La2BiInO7 (Imma) by r2SCAN meta-GGA => quadrupole coupling size (In) 199 MHz, highest NQR line (In) 31.1 MHz
Cu2AuGaSe4 (I-42m) by r2SCAN meta-GGA => quadrupole coupling size (Ga) 5.69 MHz, highest NQR line (Ga) 2.85 MHz, field gradient Vzz (Se) -10.9 ×10²¹ V/m², field gradient's asymmetry (Se) 0.79
RbKHgBr4 (P21/m) by r²SCAN+rVV10 => quadrupole coupling size (K) 1.23 MHz, highest NQR line (K) 0.674 MHz
V6Mo (R-3) by r2SCAN meta-GGA => quadrupole coupling size (Mo) 0.201 MHz, highest NQR line (Mo) 0.060 MHz
ScMnNi (Imma) by r2SCAN meta-GGA => quadrupole coupling size (Mn) 34.7 MHz, highest NQR line (Mn) 10.2 MHz, field gradient Vzz (Ni) -2.43 ×10²¹ V/m², field gradient's asymmetry (Ni) 0.29, quadrupole coupling size (Ni) 9.53 MHz, highest NQR line (Ni) 4.83 MHz
ZnInAlTe2Se2 (C2) by r²SCAN+rVV10 => quadrupole coupling size (In) 35.7 MHz, highest NQR line (In) 5.79 MHz, field gradient Vzz (Al) -0.38 ×10²¹ V/m², field gradient's asymmetry (Al) 0.17, quadrupole coupling size (Al) 1.33 MHz, highest NQR line (Al) 0.397 MHz
TaNi2 (I4/mmm) by r2SCAN meta-GGA => quadrupole coupling size (Ni) 9.02 MHz, highest NQR line (Ni) 4.51 MHz
La2PdCu (Amm2) by r2SCAN meta-GGA => quadrupole coupling size (Cu) 15.4 MHz, highest NQR line (Cu) 8.61 MHz
K2Cu2PaS4 (C2/m) by r2SCAN meta-GGA => quadrupole coupling size (Cu) 8.29 MHz, highest NQR line (Cu) 4.47 MHz
Ba3Ga2Al2 (Immm) by r2SCAN meta-GGA => quadrupole coupling size (Al) 5.67 MHz, highest NQR line (Al) 1.69 MHz
Li4CoTiO6 (C2) by r²SCAN+U => quadrupole coupling size (Ti) 9.62 MHz, highest NQR line (Ti) 2.06 MHz
K2ZnS2 (Ibam) by r²SCAN+rVV10 => quadrupole coupling size (Zn) 3.49 MHz, highest NQR line (Zn) 1.03 MHz, field gradient Vzz (S) -5.86 ×10²¹ V/m², field gradient's asymmetry (S) 0.05, quadrupole coupling size (S) 9.84 MHz, highest NQR line (S) 4.92 MHz
stranskiite (CuZn2(AsO4)2) by r2SCAN meta-GGA => quadrupole coupling size (Zn) 9.39 MHz, highest NQR line (Zn) 2.58 MHz, field gradient Vzz (As) -4.84 ×10²¹ V/m², field gradient's asymmetry (As) 0.23, quadrupole coupling size (As) 36.4 MHz, highest NQR line (As) 18.3 MHz
LiBiSnCl6 (P-31c) by r²SCAN+rVV10 => quadrupole coupling size (Cl) 19.5 MHz, highest NQR line (Cl) 10.7 MHz
Hf3Zn2Al (P4/mmm) by r2SCAN meta-GGA => quadrupole coupling size (Al) 7.65 MHz, highest NQR line (Al) 2.30 MHz
Sc4RuBi (C2/c) by r2SCAN meta-GGA => quadrupole coupling size (Bi) 299 MHz, highest NQR line (Bi) 49.6 MHz
Fe4NiGe2 (R-3m) by r2SCAN meta-GGA => quadrupole coupling size (Ge) 20.6 MHz, highest NQR line (Ge) 3.43 MHz
VIrGa (P-62m) by r2SCAN meta-GGA => quadrupole coupling size (Ga) 35.4 MHz, highest NQR line (Ga) 17.7 MHz
ScHf2Zn (I4/mmm) by r2SCAN meta-GGA => quadrupole coupling size (Zn) 5.54 MHz, highest NQR line (Zn) 1.66 MHz
C17H15BrO (P21) by r²SCAN+rVV10 => quadrupole coupling size (Br) 549 MHz, highest NQR line (Br) 275 MHz
LiBa2ReN4 (P21/m) by r2SCAN meta-GGA => quadrupole coupling size (Re) 152 MHz, highest NQR line (Re) 43.1 MHz
CaLaPS (R3m) by r²SCAN+rVV10 => quadrupole coupling size (S) 1.76 MHz, highest NQR line (S) 0.882 MHz
La4GaNTe (Cmcm) by r²SCAN+rVV10 => quadrupole coupling size (N) 1.64 MHz, highest NQR line (N) 1.25 MHz, field gradient Vzz (Te) -7.99 ×10²¹ V/m², field gradient's asymmetry (Te) 0.72
BaCa2Al (P4mm) by r2SCAN meta-GGA => quadrupole coupling size (Al) 3.87 MHz, highest NQR line (Al) 1.16 MHz